Calculated properties

We ran r2SCAN+rVV10 on a shorted MIM capacitor with a wurtzite Al<sub>0.67</sub>Sc<sub>0.33</sub>N(0001) dielectric and Pt(111) electrodes (8 cation planes thick, ordered alloy with zigzag chains of the rarer cation, fcc Pt strained to fit the film, abrupt single-domain model, with W in place of the metal of the electrode's first plane at its top interface, polarized away from the top interface, planes counted from the interface that the polarization points away from) (remark: not checked against measurements) and found that its polar cation–anion off-centring along the film normal in cation layer 7 is 0.55 Å and its polar cation–anion off-centring along the film normal in cation layer 8 is 0.60 Å.
We ran r2SCAN+rVV10 on a shorted capacitor of wurtzite AlN (0001) between Ru(0001) electrodes (8 cation planes thick, hcp Ru strained to fit the film, abrupt single-domain model, with 1/3 N added for each outermost cation at its top interface, polarized toward the top interface, planes counted from the interface that the polarization points away from) (remark: not checked against measurements) and found that its polar cation–anion off-centring along the film normal in cation layer 7 is 0.59 Å and its polar cation–anion off-centring along the film normal in cation layer 8 is 0.60 Å.